DFT results

We ran r²SCAN+rVV10 on LiCuO₂ [R3̄m, No. 166] and found that its formation energy is -1.30 eV atom⁻¹.

We ran DFT-PBE on RbLaIrO6 [F-43m] and found that its formation energy is -1.47 eV atom⁻¹.

We ran DFT (r2SCAN) on ordered CaIn₀.₅Al₁.₅P₂ [P3m1, No. 156] and found that its formation energy is -0.85 eV atom⁻¹.

We ran DFT (r2SCAN) on NaNi₄O₄F [P2/m, No. 10] and found that its formation energy is -1.43 eV atom⁻¹.

We ran DFT-PBE on Y2ReOs3 [P63/mmc] (no spin) and found that its formation energy is -0.28 eV atom⁻¹.

We ran DFT-PBE on RbCuF₄ [I4/mcm, No. 140] and found that its formation energy is -1.94 eV atom⁻¹.

We ran r²SCAN+rVV10 on K₂AgTeI [R3̄m, No. 166] and found that its formation energy is -1.11 eV atom⁻¹.

When CsLi3Te2 [C2/m] is calculated with DFT (r2SCAN), the formation energy is -1.21 eV atom⁻¹.